First-principles data

1. cubic double perovskite Ba2ScTaO6: r2SCAN E_form -3.51 eV/atom
2. MnTi3O6 in C2/c, no. 15: r2SCAN+U E_form -2.96 eV/atom
3. RbPt3Hg4Bi in P6/mmm, no. 191: r2SCAN E_form -0.16 eV/atom
4. AcSnN in C2/m, no. 12: r2SCAN+rVV10 E_form -0.90 eV/atom
5. NiTi2S4 in Fd-3m, no. 227: PBEsol E_form -1.24 eV/atom
6. Ni2ZrSb in P63/mmc: r2SCAN E_form -0.59 eV/atom
7. LaBC3 in Pbam: PBE E_form -0.21 eV/atom
8. Li3La3Zn2Ge4 in P-3m1: r2SCAN E_form -0.67 eV/atom
9. NaAlH2 in C2/m, no. 12: r2SCAN E_form -0.14 eV/atom
10. Cl6O7 in C2, no. 5: r2SCAN+D4 E_form 0.14 eV/atom
11. Rh3Ga in P6_3/mmc, no. 194: PBE E_form -0.28 eV/atom
12. Pt2CuSi in Fm-3m, no. 225: r2SCAN E_form -0.37 eV/atom
13. infinite-layer SrFeO2: r2SCAN+U E_form -2.31 eV/atom
14. Li9Pd2O4F5 in Immm, no. 71: r2SCAN+rVV10 E_form -2.35 eV/atom
15. NaMo2O4 in P2_1/m, no. 11: PBEsol E_form -1.97 eV/atom
16. O3-type sodium chromite: r2SCAN+U E_form -2.27 eV/atom [experiment: formation enthalpy -2.268 eV/atom (298 K)]